C10H18MnN2O8 in P2_1/c by r2SCAN+rVV10 → Pugh ratio (K/G) 2.10, longitudinal wave velocity 4.36 km s⁻¹, shear-wave speed cs 2.35 km s⁻¹, average sound velocity 2.63 km s⁻¹, characteristic Debye temperature Θ 372 K, κph,min 1.1 W/m·K
AuCa4Mg3 in P4/mmm by r²SCAN (remark: metallic, and in good metals electrons carry most of the heat) → Pugh ratio (K/G) 2.08, longitudinal wave velocity 4.04 km s⁻¹, shear-wave speed cs 2.19 km s⁻¹, average sound velocity 2.44 km s⁻¹, characteristic Debye temperature Θ 237 K, κph,min 0.50 W/m·K
MnPt9Sc2 in P4/mmm by r²SCAN (remark: metallic, and in good metals electrons carry most of the heat) → Pugh ratio (K/G) 2.33, longitudinal wave velocity 4.51 km s⁻¹, shear-wave speed cs 2.36 km s⁻¹, average sound velocity 2.64 km s⁻¹, characteristic Debye temperature Θ 315 K, κph,min 0.83 W/m·K
HfNiIrAl in F-43m by r²SCAN (remark: metallic, and in good metals electrons carry most of the heat) → Pugh ratio (K/G) 2.79, longitudinal wave velocity 4.84 km s⁻¹, shear-wave speed cs 2.38 km s⁻¹, average sound velocity 2.68 km s⁻¹, characteristic Debye temperature Θ 324 K, κph,min 0.88 W/m·K
In4S8Sn in R3m by r²SCAN → Pugh ratio (K/G) 2.50, longitudinal wave velocity 4.38 km s⁻¹, shear-wave speed cs 2.24 km s⁻¹, average sound velocity 2.50 km s⁻¹, characteristic Debye temperature Θ 259 K, κph,min 0.59 W/m·K
IrNb2Zn in Pmmm by r²SCAN (remark: metallic, and in good metals electrons carry most of the heat) → Pugh ratio (K/G) 2.40, longitudinal wave velocity 5.28 km s⁻¹, shear-wave speed cs 2.73 km s⁻¹, average sound velocity 3.06 km s⁻¹, characteristic Debye temperature Θ 363 K, κph,min 0.95 W/m·K
BF8N in Pbcm by r2SCAN+rVV10 → Pugh ratio (K/G) 2.22, longitudinal wave velocity 3.56 km s⁻¹, shear-wave speed cs 1.89 km s⁻¹, average sound velocity 2.11 km s⁻¹, characteristic Debye temperature Θ 277 K, κph,min 0.80 W/m·K
Ni9SiV2 in P4/mmm by r²SCAN (remark: metallic, and in good metals electrons carry most of the heat) → Pugh ratio (K/G) 2.25, longitudinal wave velocity 6.61 km s⁻¹, shear-wave speed cs 3.50 km s⁻¹, average sound velocity 3.91 km s⁻¹, characteristic Debye temperature Θ 527 K, κph,min 1.6 W/m·K
Ag2La8Pt in C2/m by r²SCAN (remark: metallic, and in good metals electrons carry most of the heat) → Pugh ratio (K/G) 2.75, longitudinal wave velocity 2.82 km s⁻¹, shear-wave speed cs 1.39 km s⁻¹, average sound velocity 1.56 km s⁻¹, characteristic Debye temperature Θ 148 K, κph,min 0.31 W/m·K
RbSbBrF3 in P-1 by r²SCAN → Pugh ratio (K/G) 1.96, longitudinal wave velocity 2.63 km s⁻¹, shear-wave speed cs 1.45 km s⁻¹, average sound velocity 1.61 km s⁻¹, characteristic Debye temperature Θ 170 K, κph,min 0.38 W/m·K
BaF8Sr3 in Pm-3m by r²SCAN → Pugh ratio (K/G) 2.18, longitudinal wave velocity 5.03 km s⁻¹, shear-wave speed cs 2.69 km s⁻¹, average sound velocity 3.00 km s⁻¹, characteristic Debye temperature Θ 347 K, κph,min 0.87 W/m·K
AlMgZr in P-62m by r²SCAN (remark: metallic, and in good metals electrons carry most of the heat) → Pugh ratio (K/G) 1.30, longitudinal wave velocity 6.64 km s⁻¹, shear-wave speed cs 4.10 km s⁻¹, average sound velocity 4.52 km s⁻¹, characteristic Debye temperature Θ 497 K, κph,min 1.1 W/m·K
Ba2Zn2SnGe in P-6m2 by r²SCAN (remark: metallic, and in good metals electrons carry most of the heat) → Pugh ratio (K/G) 1.45, longitudinal wave velocity 3.81 km s⁻¹, shear-wave speed cs 2.28 km s⁻¹, average sound velocity 2.53 km s⁻¹, characteristic Debye temperature Θ 243 K, κph,min 0.49 W/m·K
chalcopyrite CdSnP2 in I-42d by r2SCAN+rVV10 → Pugh ratio (K/G) 2.17, longitudinal wave velocity 4.75 km s⁻¹, shear-wave speed cs 2.54 km s⁻¹, average sound velocity 2.84 km s⁻¹, characteristic Debye temperature Θ 288 K, κph,min 0.64 W/m·K [experiment: Debye temperature = 264 K (chalcopyrite)]
defect chalcopyrite In2Te4Zn by r2SCAN+rVV10 → Pugh ratio (K/G) 1.79, longitudinal wave velocity 3.11 km s⁻¹, shear-wave speed cs 1.76 km s⁻¹, average sound velocity 1.95 km s⁻¹, characteristic Debye temperature Θ 181 K, κph,min 0.36 W/m·K
Zr4Co7Ga6 in Im-3m by r²SCAN (remark: metallic, and in good metals electrons carry most of the heat) → Pugh ratio (K/G) 1.83, longitudinal wave velocity 5.47 km s⁻¹, shear-wave speed cs 3.07 km s⁻¹, average sound velocity 3.42 km s⁻¹, characteristic Debye temperature Θ 416 K, κph,min 1.1 W/m·K